Calculated properties

compound	symmetry	system	theory	remark	result	expt.
Fe₂Ni₃Al₅	C2/m, no. 12	-	PET-OMat-S (machine-learned potential)	without LO-TO splitting	ω_max(Γ) 369 1/cm	-
Fe₂CoAu(110) slab	Pmmm, no. 47	6.5 Å film	GGA-PBE	-	work function Φ 4.74 eV	-
PbSi5	P3m1	(11-20) surface, 4.0 Å film	DFT-LDA	-	near-Fermi-level density of states (DOS, window half-width ≈ 0.2 eV) 0.547 states/eV per atom	-
WSeTe	P3̄m1, no. 164	2D sheet, 1 layer	DFT-LDA	doubtful	IP 5.40 eV	-
Mo2AlC MAX phase	P63/mmc	neutral Al vacancy, 32-atom cell, from the pure elements	GGA-PBE	-	defect formation enthalpy ΔHf 2.32 eV	-
CuAlCr4S8	F-43m	neutral S vacancy (next to 3 Cr and 1 Cu), 28-atom cell	GGA-PBE	doubtful: the moment doesn't fit the electron count, so bands are partly filled on this k-mesh	total spin moment ms of the cell 25.25 μ_B; max. atomic spin moment ms 3.015 μ_B	-
ZrTiVN₃	P3m1, no. 156	neutral missing nitrogen atom (Va_{N}) (next to 3 Ti and 3 V), 24-atom cell	TPSS	-	near-Fermi-level density of states (DOS, window half-width ≈ 0.4 eV) 0.465 states/eV per atom; spin polarization ratio near the Fermi energy 1.47 %; total spin moment ms of the cell 0.294 μ_B; max. atomic spin moment ms 1.231 μ_B	-
ilmenite NaSbO3	R-3	(10-11) surface, 13.5 Å film	r²SCAN	-	calculated lowest direct band-gap energy E_dir 2.291 eV	bulk NaSbO3 (ilmenite, R-3): band gap = 3.6 eV